[r2SCAN] Y4PtAl3 (Pmm2), Ir replacing Pt, 1-in-4 replacement: unit cell dimension a = 3.903 Å, lattice constant b = 4.399 Å, unit-cell parameter c = 11.25 Å, mean dopant-site bond length (CN = 9) = 2.924 Å, change in average atomic volume = -0.150 %
[PBEsol] TiPdZn2 (F-43m), neutral antisite Pd on the Zn sublattice (next to 4 Pd and 4 Zn), 32-atom cell, μi = μi(pure element): formation enthalpy = 0.01 eV
[rVV10] ordered W0.5Mo0.5SSe (C2/m), 2D sheet, 3L (remark: doubtful): conduction band minimum below the vacuum level = 3.90 eV
[PET-OMat-S (machine-learned potential)] CoIn8 (P-62m), (10-10) surface, 20.2 Å film: surface energy per unit area = 0.33 J m-2
[optB88-vdW] Hg2Mo2NiIr3 (I4mm) (remark: doubtful: it includes the strain energy of another functional's geometry): alloy formation enthalpy from the P4/mmm parent compounds HgMoIr2 and HgMoNi2 = -2.644 meV/atom
[r2SCAN] CaZrIr2 (P4/mmm), (110) surface, 9.1 Å film: surface energy per unit area = 1.70 J m-2
[r²SCAN+SOC] Ti2PdSi2 (P4/mbm), (100) surface, 9.3 Å film: E_vac − EF = 3.74 eV
[PBEsol] ZrTaSi, (001) film, about 7 Å thick (on the ordered crystal's own axes): density of states within about 0.2 eV of the Fermi energy = 0.697 states/eV per atom
[r2SCAN] Y3CoAl3Si2 (P31m): unit cell dimension a = 6.850 Å, unit-cell parameter c = 4.156 Å
[PBEsol] ordered Ge0.4Si0.6 (C2/c), (110)-oriented surface, H-terminated 9.4 Å slab: conduction band minimum below the vacuum level = 3.47 eV
[HSE06] Sc6Se2S3 (C2/m), Cl replacing S (site 2 of 2), 1-in-9 replacement: density of states within about 0.4 eV of the Fermi energy = 0.438 states/eV per atom
[HSE06] Rb2Sb2Al2O7 (P-3m1): theoretical largest eigenvalue gap in the neighborhood of the Fermi level = 4.664 eV, theoretical E_LUMO − E_HOMO = 4.664 eV
[MS-B86bl] LuPb2 (I4/mmm): theoretical band gap = 0.00 eV
[SCAN+rVV10] barium indate (Ba2In2O5) (C2/m), (001)-oriented surface, 11.9 Å thick: conduction band minimum below the vacuum level = 3.38 eV
[PBEsol] Y3Sc4AlN8 (P2), neutral vacant Y site (site 2 of 3), periodic cell with 32 atoms (remark: doubtful: the moment doesn't fit the electron count, so bands are partly filled on this k-mesh): theoretical largest eigenvalue gap in the neighborhood of the Fermi level = 0.264 eV, theoretical E_LUMO − E_HOMO = 0.000 eV
[HSE06] HfNb6AlC4 (P-6m2), neutral antisite Hf on the Nb sublattice (site 2 of 3), 48-atom cell, μi = μi(pure element) (remark: doubtful: it includes the strain energy of another functional's geometry): formation enthalpy = -0.36 eV
[HSE06] FrLiZnPo2 (I-4m2), (100)-oriented surface, 9.1 Å thick: surface energy per unit area = 0.24 J m-2
[PET-OMat-S (machine-learned potential)] TiNbSi (P31m), Mo substituting for Ti, 1 in 9: substitutional energy = 0.68 eV
[r2SCAN] Cd2Zn5S7 (Cm), Sb replacing Cd (site 1 of 2), 1-in-4 replacement: cell spin magnetic moment = 1 μ_B, largest local magnetic moment (spin contribution) = 0.328 μ_B
[r2SCAN] FrLiHgSe2 (I-4m2): E_f = -1.03 eV atom⁻¹
[PBEsol] ZrCuGa (F-43m), (110)-oriented surface, 10.5 Å thick: E_vac − EF = 4.01 eV
[PBEsol] BaNb6AgO9 (I212121), dopants on mutually distant sites: density of states within about 0.4 eV of the Fermi energy = 0.353 states/eV per atom, E_int of the pair (< 0 for attraction) = 0.058 eV
[r²SCAN+SOC] La5As4Bi (R-3m), neutral La vacancy (site 1 of 3), 40-atom cell, from the pure elements (remark: doubtful: it includes the strain energy of another functional's geometry): formation enthalpy = 6.80 eV
[vdW-DF3-opt1] Hf2ZrRhAu2Al3 (Amm2): density of states within about 0.2 eV of the Fermi energy = 0.525 states/eV per atom
[r²SCAN+D3(BJ)-ATM] paramelaconite (Cu4O3), W replacing Cu (4-fold site), 1-in-16 replacement: density of states within about 0.4 eV of the Fermi energy = 0.265 states/eV per atom, spin polarisation of the electronic states near the Fermi level = -51.38 %, cell spin magnetic moment = 3.404 μ_B, largest local magnetic moment (spin contribution) = 0.582 μ_B
[MN15] 2H-barium nickelate (P63/mmc), Mo replacing Ni, with 25% molybdenum: theoretical largest eigenvalue gap in the neighborhood of the Fermi level = 4.527 eV, theoretical E_LUMO − E_HOMO = 4.527 eV, cell spin magnetic moment = 2 μ_B, largest local magnetic moment (spin contribution) = 1.531 μ_B
[LDA] Ca4Zn4As3PH4 (Cm) (remark: doubtful: it includes the strain energy of another functional's geometry): alloy formation enthalpy from the P63mc parent compounds CaZnPH and CaZnAsH = 1.770 meV/atom
[HISS] PtNi3Al4 (I4/mmm), (100)-oriented surface, 10.3 Å thick: E_vac − EF = 4.96 eV
[HSE06] In4Ga3P6As (Imm2), Sn replacing P (site 6 of 6), 1-in-12 replacement (remark: doubtful: it includes the strain energy of another functional's geometry): substitutional energy = 1.93 eV
[HISS] CaRh2Ge2 (P4/nmm): density of states within about 0.4 eV of the Fermi energy = 0.346 states/eV per atom
[LDA] PuOs2Si2 (I4/mmm), (100)-oriented surface, 8.2 Å thick: density of states within about 0.2 eV of the Fermi energy = 2.274 states/eV per atom, spin polarisation of the electronic states near the Fermi level = 69.44 %, largest local magnetic moment (spin contribution) = 4.939 μ_B
[r2SCAN] Cs5KS6 (Amm2): alloy formation enthalpy from the P-62m parent compounds KS and CsS = 1.808 meV/atom